Calculated properties

Cs3GeTe3 [C2/c]
functional: DFT-r2SCAN
electronic permittivity by r2SCAN: 5.02

IrAsSe [P213]
functional: DFT-r2SCAN
electronic permittivity by r2SCAN: 15.16

WTaTlO6 [Ima2]
functional: DFT-r2SCAN
electronic permittivity by r2SCAN: 4.89

Pb2TeO5 [C2/c]
functional: DFT-r2SCAN
electronic permittivity by r2SCAN: 5.20

kyawthuite (bismuth antimonate)
functional: DFT-r2SCAN
electronic permittivity by r2SCAN: 4.95

Nd4Ba3O9 [Cc]
functional: DFT-r2SCAN
electronic permittivity by r2SCAN: 4.38

SnGa4Sb2Te [I-42m]
functional: DFT-r2SCAN
electronic permittivity by r2SCAN: 15.64

ilmenite cadmium metastannate [R-3]
functional: DFT-r2SCAN
electronic permittivity by r2SCAN: 4.33